Task: estimate the PBEsol result for Ta3Pd2 (I4/mmm).
Answer: lowest Γ-point phonon frequency excluding acoustic modes (imaginary reported as negative) 102.2 cm-1

Q: What does HSE06 give for Pt3Al (I4/mcm)?
A: The calculated band-gap energy is 0.00 eV.